First-principles data

When rhombohedral Cd1 Cl6 Ge1 (space group R-3) (using the CdSnCl6 cell parameters) is calculated with optB86b-vdW (remark: doubtful), the hole effective mass (harmonic mean over directions) is 2.169 mₑ.